DFT results

| compound | symmetry | functional | result |
|---|---|---|---|
| TiCoRhSn intermetallic | F-43m, cubic | r²SCAN | site-projected magnetic moment of Ti 0.09 μ_B; site-projected magnetic moment of Co 1.65 μ_B; site-projected magnetic moment of Rh 0.32 μ_B |
| palladium ruthenium oxide (Pd2RuO6) | P4_2/mnm, tetragonal | r²SCAN | site-projected magnetic moment of Pd 0.04 μ_B; site-projected magnetic moment of Ru 0.95 μ_B |
| Gd4TiO4Te4 | C2/m, monoclinic | r²SCAN | site-projected magnetic moment of Ti -0.05 μ_B |
| LaFeSiN | P4/nmm, tetragonal | r²SCAN | site-projected magnetic moment of Fe 2.17 μ_B; site-projected magnetic moment of Si -0.04 μ_B |